Simulation summary

Task: estimate the r2SCAN+rVV10 result for hydrogen replacing arsenic in Al2 As1 Sb1 (space group P-4m2, no. 115) (atomically ordered alloy) (remark: a lower state may be missing).
Answer: number of unpaired electrons in the +2 charge state 0.0

Task: estimate the r²SCAN result for calcium replacing silicon in zirconium silicate (ZrSiO4) (space group I41/amd, no. 141).
Answer: number of unpaired electrons in the -2 charge state 0.0

Q: What does r2SCAN+rVV10 give for interstitial Cr in BiSbTe3 (space group P2/m) (an ordered alloy) (remark: a lower state may be missing)?
A: The number of unpaired electrons in the +2 charge state is 4, the number of unpaired electrons in the +1 charge state is 5, the local magnetic moment on the Cr atom in charge state +2, within its PAW sphere is 3.44 μ_B and the local magnetic moment on the Cr atom in charge state +1, within its PAW sphere is 3.64 μ_B.